{"compound": "adsorbate-free Rh(111)", "system": "surface Rh atom (bonded to 9 Rh, and to I and Ti of the adsorbate; 0.1 Å above the adsorbate-free surface's top heavy atom; one of 4 alike) beside intact adsorbed TiI4, coverage 1.01 per nm²", "method": "RPBE ΔSCF on r²SCAN+rVV10 geometries", "remark": "its lab check passed, but had no case like this; partly dissociated, with a bond stretched by over 18%; at best metastable, as a reacted form is lower", "core-level Rh 3d5/2 binding energy (from the Fermi level, calibrated to one measured line) [eV]": 306.89, "core-level Rh 3d5/2 binding-energy shift (relative to the substrate's own line) [eV]": -0.33}